- trigonal intermetallic CdAl2 [P-3m1, No. 164]: r2SCAN lowest optical phonon at the zone centre (negative if imaginary) 65.06 cm⁻¹